Simulation summary

| compound | symmetry | theory | remark | self-trapping energy for holes [eV] |
|---|---|---|---|---|
| CdSbP | Pna21 | r²SCAN+rVV10 | no self-trapped carrier was found | 0.00 |
| TeSe5 | No. 5 | r²SCAN+rVV10 | no self-trapped carrier was found | 0.00 |